First-principles data

With HSE06 hybrid DFT, we obtain for CoGe2 in No. 58 a calculated E_gap of 0.00 eV. In the lab, CoGe2 (phase not stated) shows a band gap of 0 eV (metallic, no gap).
With DFT (PBEsol), we obtain for ordered Hf1.5Zr0.5Al in No. 164 a calculated E_gap of 0.00 eV.
Calculations on Be2Sn2P3As in C2 (+2.4% biaxial strain in the (001) plane) with DFT (PBEsol) yield a calculated E_gap of 0.57 eV.
Calculations on AlGaB2AsP3 in No. 6 with HSE06 hybrid DFT yield a calculated E_gap of 1.20 eV.